Calculations on neutral interstitial In in InHg2RbTe4 [I222] (32-atom cell, from the pure elements) with hybrid DFT (HSE06) (remark: doubtful: it includes the strain energy of another functional's geometry) yield an E_f of 0.88 eV. Calculations on a neutral Ti-on-Ni antisite in Ni4Ti3Si4 [C2/m] (33-atom cell, from the pure elements) with hybrid DFT (HSE06) (remark: doubtful: it includes the strain energy of another functional's geometry) yield an E_f of 2.13 eV. Calculations on the neutral O vacancy in RuNbK2O6 [Fm-3m] (30-atom cell, from the pure elements) with DFT (r2SCAN) yield an E_f of 3.31 eV. Calculations on neutral interstitial B in Ni3Mg2B [R-3m] (24-atom cell, from the pure elements) with PET-OMat-S (machine-learned potential) yield an E_f of 0.79 eV. Calculations on a neutral Ge vacancy in SnGeSi [I-4m2] (30-atom cell, from the pure elements) with MACE-MPA-0 (machine-learned potential) yield an E_f of 1.48 eV. With r2SCAN+D3(BJ), we obtain for a neutral Pt vacancy (site 1 of 2) in TiPt4Se10 [P-3m1] (45-atom cell, from the pure elements) an E_f of 3.47 eV. With hybrid DFT (HSE06), we obtain for a neutral P-on-Sb antisite (site 2 of 3) in In8P5Sb3 [Pm] (32-atom cell, from the pure elements) (remark: doubtful: it includes the strain energy of another functional's geometry) an E_f of -0.43 eV. Calculations on a neutral vanadium-on-Zr antisite (site 1 of 2) in VTi2Zr2N5 [I4mm] (50-atom cell, from the pure elements) with DFT (PBEsol) yield an E_f of 1.29 eV. With MACE-MPA-0 (machine-learned potential), we obtain for the neutral La vacancy in RuLa2BaO6 [R-3] (40-atom cell, from the pure elements) an E_f of 5.06 eV. With mBEEF, we obtain for a neutral Ca-on-Cu antisite (site 1 of 3) in Ca2Cu4GaSi3 [P-4m2] (30-atom cell, from the pure elements) (remark: doubtful: it includes the strain energy of another functional's geometry) an E_f of 2.29 eV. With DFT (PBEsol), we obtain for a neutral Zr vacancy in MgZr2Al [P4/mmm] (36-atom cell, from the pure elements) an E_f of 2.23 eV. Calculations on the neutral Pd vacancy (10-fold site) in SnPdSc [P-62c] (36-atom cell, from the pure elements) with PET-MAD-S 1.6 (machine-learned potential) yield an E_f of 2.16 eV. With BLYP, we obtain for a neutral Mo vacancy in MgZnMo2N4 [P-3m1] (32-atom cell, from the pure elements) (remark: doubtful: it includes the strain energy of another functional's geometry) an E_f of 5.92 eV. Calculations on a neutral I-on-As antisite in Cd4AsSe2I [I-42m] (32-atom cell, from the pure elements) with DFT (r2SCAN) yield an E_f of 1.60 eV. Calculations on the neutral N interstitial in Sc2S [P6_3mc] (24-atom cell, Sc-rich) with DFT (PBEsol) yield an E_f of -3.93 eV. With hybrid DFT (HSE06), we obtain for a neutral Au-on-Ag antisite (10-fold site) in Ga2Ag3Au8 [Cmmm] (26-atom cell, from the pure elements) (remark: doubtful: it includes the strain energy of another functional's geometry) an E_f of 0.11 eV. With DFT (r2SCAN), we obtain for the neutral Sn vacancy in SnBa2Te3 [P-3m1] (24-atom cell, from the pure elements) an E_f of 2.26 eV. Calculations on a neutral Al-on-Hf antisite in Al3GaHf2 [R-3m] (24-atom cell, from the pure elements) with hybrid DFT (HSE06) (remark: doubtful: it includes the strain energy of another functional's geometry) yield an E_f of 1.96 eV. With r2SCAN+D3(BJ), we obtain for the neutral Se vacancy in Ga2Na2O2SSe [Pm] (32-atom cell, from the pure elements) an E_f of 2.76 eV. Calculations on a neutral O interstitial in Ti6Ir7Al16 [Fm-3m] (29-atom cell, from the pure elements) with MACE-MPA-0 (machine-learned potential) yield an E_f of -4.42 eV. With hybrid DFT (HSE06), we obtain for a neutral Ga-on-Al antisite (next to 7 Al and 5 Ga) in Al7Ga5 [C2/m] (36-atom cell, Al-rich) (remark: doubtful: it includes the strain energy of another functional's geometry) an E_f of -0.07 eV. Calculations on the neutral P vacancy in Pd8BaP2 [C2/m] (33-atom cell, from the pure elements) with MACE-MPA-0 (machine-learned potential) yield an E_f of 2.55 eV. Calculations on the neutral Ge vacancy (next to 2 Si and 2 Sn) in SnSi3CGe3 [Pmm2] (32-atom cell, from the pure elements) with DFT (PBEsol) yield an E_f of 0.36 eV. Calculations on the neutral Hf vacancy in Ir3HfB4 [P-3] (48-atom cell, from the pure elements) with PET-OMat-S (machine-learned potential) yield an E_f of 3.24 eV.